At the GGA-PBEsol level, ordered Sn$_{0.5}$Ge$_{0.5}$Se [C2/m] (remark: doubtful: it relaxed to a cell whose proportions differ from the given one's by over 8%) shows a volume of 23.8 Å³ per atom.
At the HSE06 hybrid DFT level, ordered inverse spinel Zn$_{2}$TiO$_{4}$ (biaxially strained by +0.75% in the (001) plane) shows a calculated smallest direct gap of 4.252 eV, an energy relative to the unstrained cell of 0.646 meV/atom and a mean in-plane stress, positive in tension of 1.514 GPa. Measurements on unstrained Zn2TiO4 (cubic inverse spinel, Fd-3m) find an optical gap of 3.56 eV (direct Tauc plot, phase assigned within multiphase powder, diffuse reflectance Tauc plot).
At the HSE03 level, Pd$_{3}$Mn$_{7}$ [C2/m] shows a calculated band gap of 0.00 eV.
According to r2SCAN meta-GGA, ε-Au$_{3}$In (biaxially strained by +2.25% in the (001) plane) has a density of states within about 0.2 eV of the Fermi level of 0.311 states/eV per atom and a mean in-plane stress, positive in tension of 1.780 GPa.
According to GGA-PBEsol, ordered In$_{0.25}$Al$_{0.75}$P [Amm2] (+2% equibiaxial strain in (100), other strain components zero) has a lowest optical phonon at the zone centre (negative if imaginary) of 68.79 cm⁻¹, a mean electronic relative permittivity of 9.053 and a long-wavelength refractive index (mean over directions) of 3.009.
According to SevenNet-l3i5 (machine-learned potential), LaAuCu$_{2}$ [Cmcm] has a bulk modulus of 90 GPa.
According to GGA-PBEsol, Mn$_{3}$Co$_{2}$Ni$_{7}$ [Pmmm] has a volume of 10.6 Å³ per atom.
According to mTASK, Li$_{2}$SnF$_{6}$ [P$\bar{3}$1m] (in the unit cell of Li$_{2}$PbF$_{6}$) has a calculated band gap of 8.08 eV.